DFT results

DFT-r2SCAN run on AlGaCo₂ (space group P4/mmm) finished: largest spin moment within a sphere = 0.71 μB, mean spin splitting in the top 1 eV of filled states = 0.052 eV, mean spin splitting in the bottom 1 eV of empty states = 0.028 eV, best other order less best altermagnet = 2.7 meV per magnetic atom
r2SCAN+rVV10 run on PuY₃Rb₃Te₈ (space group R3̄m) finished: nearest neighbours (Y–Te) = 3.08 Å, nearest neighbours (Pu–Te) = 3.09 Å, nearest neighbours (Rb–Te) = 3.62 Å
r2SCAN+rVV10 shifted to the HSE06 gap run on ScCuFr₂Cl₆ (space group Fm3̄m) finished: onset of direct absorption at 10 per μm = 4.36 eV, direct absorption at 589 nm = 0.00 per μm, efficiency of an ideal solar cell 0.5 μm thick by direct absorption = 0.2 %
DFT-r2SCAN run on SnPtSc₂ (space group P4/mmm) finished: nearest neighbours (Sc–Pt) = 2.84 Å, nearest neighbours (Sc–Sn) = 3.15 Å
r2SCAN+rVV10 run on Ta2WTe2Se4 (space group P3m1) finished: electrons per atom (filled shells, Ta 5d) = 3.8, electrons per atom (filled shells, W 5d) = 5.2, band centre from the Fermi level (filled shells, W 5d) = -2.32 eV, electrons per atom (filled shells, Te 5s) = 1.8, band centre from the Fermi level (filled shells, Te 5s) = -11.23 eV, electrons per atom (filled shells, Te 5p) = 4.1
DFT-r2SCAN run on Ba₂BO₃Br (space group P3̄m1) finished: shear modulus = 21.9 GPa, Young's modulus = 57.0 GPa, Poisson ratio = 0.30, density = 4.68 g/cm³, hydrostatic bulk modulus = 45.3 GPa, universal anisotropy index = 0.74
DFT-r2SCAN run on ScCa₃Se₄ (space group P4/mmm) finished: mean Bader charge (Ca) = 1.47 e, mean Bader charge (Sc) = 1.65 e, mean Bader charge (Se) = -1.51 e
DFT-r2SCAN run on Y2Ni2Si (space group C2/c) finished: interband ε2 (0.5 eV) = 82, interband ε2 (0.75 eV) = 49, interband ε2 (1 eV) = 31, interband ε2 (1.25 eV) = 25, interband ε2 (1.5 eV) = 25, interband ε2 (2 eV) = 17
DFT-r2SCAN run on hcp Fe (space group P6₃/mmc) finished: density = 7.62 g/cm³ [observed: density = 8.28 g/cm³ (ϵ (hcp), 300 K, high-pressure phase, extrapolated to zero pressure)]
DFT-r2SCAN run on CrCo₂Ge (space group Fm3̄m) finished: electrons per atom (filled shells, Ge 4p) = 3.2, band centre from the Fermi level (filled shells, Ge 4p) = -4.63 eV
r2SCAN+rVV10 shifted to the HSE06 gap run on SbBrO₂F₆ (space group P2/c) finished: refractive index at long wavelengths = 1.66, electronic permittivity = 2.77, refractive index at 589 nm = 1.71, birefringence at long wavelengths = 0.252, birefringence at 589 nm = 0.298, Abbe number = 19
DFT-r2SCAN run on Zr₈C₄O₃ (space group C2/m) finished: colour CIELAB (L*) = 80, colour CIELAB (a*) = -2, colour CIELAB (b*) = 17, colour CIELAB (C*) = 17
DFT-r2SCAN run on CuIr₄Ca₂Ge₃ (space group P4̄m2) finished: interband ε2 (0.5 eV) = 51, interband ε2 (0.75 eV) = 52, interband ε2 (1 eV) = 29, interband ε2 (1.25 eV) = 28, interband ε2 (1.5 eV) = 28, interband ε2 (2 eV) = 22
DFT-r2SCAN run on Sn₄In₅Sr₂ (space group C2/m) finished: absorption of a small sphere in water (400 to 700 nm) = 12 μm²/μm³, absorption of a small sphere in water (700 to 1350 nm) = 3.4 μm²/μm³
DFT-r2SCAN run on NiY₂As₂ (space group P6₃/mmc) finished: width of hyperbolic range = 0.16 eV, mean interband ε2 from 800 to 2500 nm = 13
DFT-r2SCAN run on InGa12Al6 (space group R-3m) finished: states at the Fermi level = 0.34 per eV per atom